First-principles data

## an O vacancy near the interface of amorphous Al2O3 on amorphous SiO2, 5.2 Å into the amorphous Al2O3 from interface 1
HSE06 results
remark: one site in one model; a metastable level; the glass itself may hold the carrier; a nearby site is lower; a lower state of another sort isn't counted; includes a wider rearrangement of the stack; a lower structure may be missing; this method missed its lab check
trap energy E_T − E_V for the +2/+1 transition, with respect to the a-Al2O3 valence band: 4.70 eV